Simulation summary

CaPt₃B (P6̄m2), V_Pt (q = 0) defect, 30-atom cell by mTASK → electronic DOS in a window of about ±0.4 eV centered on the Fermi energy 0.202 states/eV per atom
Al7P2AsSb4 (R3m) by DFT-r2SCAN → a 4.176 Å, unit-cell edge length c 71.78 Å
Bi2O2S (Pnnm), (001) surface, 7.6 Å film by DFT-r2SCAN → theoretical minimum direct band gap 2.068 eV
Nb₃V (Fm3̄m) by DFT-r2SCAN → electronic DOS in a window of about ±0.4 eV centered on the Fermi energy 1.486 states/eV per atom
ordered Ge₀.₇₅Si₀.₂₅ (P3m1), As_Si defect (site 1 of 4), 1 in 12 by DFT-r2SCAN → energy of substitution 0.49 eV
tetragonal MgF₂, (110) facet, 9.8 Å film by AM05 → electron affinity (EA) 2.68 eV
antifluorite Mg₂Ge, (110) facet, 13.5 Å film by DFT-r2SCAN → average distance from each atom to its closest neighbor 2.723 Å, distance between the top and bottom atomic planes of the slab 11.31 Å, smallest interatomic separation 2.685 Å
Au2AgAl (P4/mmm), neutral Al-on-Au antisite, 32-atom cell by SCAN+rVV10 → electronic DOS in a window of about ±0.4 eV centered on the Fermi energy 0.273 states/eV per atom
Ta₂MoGe₂Si₄ (C2), (001) facet, 6.6 Å film by DFT-r2SCAN → average distance from each atom to its closest neighbor 2.556 Å, distance between the top and bottom atomic planes of the slab 4.793 Å, smallest interatomic separation 2.517 Å
MoP₂ (Cmc2₁), Ag_Mo defect, 8.33% Ag by DFT-r2SCAN → electronic DOS in a window of about ±0.4 eV centered on the Fermi energy 0.210 states/eV per atom
Ruddlesden-Popper Sr2TiO4 (I4/mmm), (100) surface, 9.7 Å film by DFT-HSE06 → E_surf 1.07 J m⁻²
SrCo₂GeN (Cmcm) by PET-OMat-S (machine-learned potential) (remark: without LO-TO splitting) → highest Γ-point phonon frequency 826 cm-1
Y₅N (R3̄m) by PET-OMAD-S (machine-learned potential) → lowest zone-centre optic mode frequency (negative when imaginary) 35.73 cm-1
ZnMoO4 (P2/c), Ag substituting for Zn, 1 in 4 by PBE0-1/3 (remark: doubtful: this method may have relaxed the cell to another structure than the given one) → theoretical largest energy gap near the Fermi level 3.130 eV, theoretical gap between the highest occupied and lowest unoccupied levels 3.130 eV [experiment: undoped ZnMoO4 (wolframite, P2/c): band gap 3.22 eV]
TaNiGa (P6̄m2), (112̄0) facet, 8.2 Å film by DFT-r2SCAN → WF 4.72 eV
TaRuPt₂ (P4/mmm), Oᵢ (q = 0) defect, 32-atom cell by AM05 → electronic DOS in a window of about ±0.4 eV centered on the Fermi energy 0.587 states/eV per atom
BaRh₂Zn (R3̄m) by DFT-PBEsol → electronic DOS in a window of about ±0.2 eV centered on the Fermi energy 0.665 states/eV per atom, average v_F 2.178 10⁵ m/s
CoTi2S4 (C2/m), (100) surface, 5.5 Å film by PBEsol+DMFT → long-time d-shell moment in the paramagnet (maximum over sites) 0.435 μB, maximum short-time (τ = 0) d-shell moment 1.600 μB, quasiparticle mass renormalisation 1.393
Sc₂ZrIr₉ (P4/mmm), Nᵢ (q = 0) defect, 24-atom cell, from the pure elements by DFT-HSE06 (remark: doubtful: it includes the strain energy of another functional's geometry) → formation enthalpy 0.57 eV
HfVS₂Se₂, Te_Se defect (next to 2 Hf and 1 V) in a sheet, 1 in 12 by HSE03 (remark: doubtful) → WF 6.13 eV
Mg₂ZnAl₃Sb₃Te₃ (Cm) by DFT-PBEsol → electron band mass 0.10 mₑ
NbMoPd₄ (Pmmm) by PET-MAD-S 1.6 (machine-learned potential) → volume per atom 15.2 Å3/atom
TaMnCo2 (Fm-3m) by MACE-MPA-0 (machine-learned potential) → longitudinal sound speed in the polycrystalline material 5.039 km/s, shear sound speed (polycrystalline) 2.335 km/s, Debye temperature derived from elastic moduli 331.6 K
CsK₂OsO₄ (I4̄m2), Re_Os defect, 1 in 4 by DFT-r2SCAN → largest on-site spin moment 0.469 μB